Cr6CSe2 in C2/m by GGA-PBEsol → atomic volume 11.8 Å3/atom
orthorhombic indium tin sulfide (In$_2$SnS) in No. 25 by SevenNet-0 (machine-learned potential) (remark: doubtful: it relaxed to a cell whose proportions differ from the given one's by over 8%) → atomic volume 32.5 Å3/atom
trigonal IrPt$_6$Ag$_3$ intermetallic in No. 156 by HSE12 → atomic volume 15.6 Å3/atom
rhombohedral CoPt$_2$Pd$_3$ intermetallic in No. 155 by HSE → atomic volume 14.7 Å3/atom
tetragonal Zr$_8$V intermetallic in No. 139 by MACE-MPA-0 (machine-learned potential) → atomic volume 22.3 Å3/atom
Li2TiI6 in P-31m by vdW-DF-C09 → atomic volume 30.1 Å3/atom
tetragonal NbAg intermetallic in No. 129 by MS-B86bl → atomic volume 17.7 Å3/atom
tetragonal MgRh$_4$CoGa$_2$ intermetallic in No. 123 by LDA → atomic volume 12.9 Å3/atom
Zr3GeO in Cmcm by GGA-PBEsol → atomic volume 16.4 Å3/atom
tetragonal Al$_2$SSe$_2$ in No. 109, -3.6% uniaxial strain parallel to [110] by GGA-PBEsol → atomic volume 26.7 Å3/atom
BiNi2F9 in P321 by GGA-PBEsol → atomic volume 13.0 Å3/atom
MoAl12 in Im-3 by GGA-PBEsol → atomic volume 16.5 Å3/atom
tetragonal Pt$_3$Ni intermetallic in No. 123, -0.8% uniaxial strain parallel to [001] by MS-B86bl → atomic volume 13.9 Å3/atom
NiCuAl in Imma, at 1.5 GPa by MACE-MPA-0 (machine-learned potential) → atomic volume 12.6 Å3/atom
AuGaSTe in Cc by GGA-PBEsol → atomic volume 24.7 Å3/atom
monoclinic KInPo in No. 11 by r²SCAN → atomic volume 39.2 Å3/atom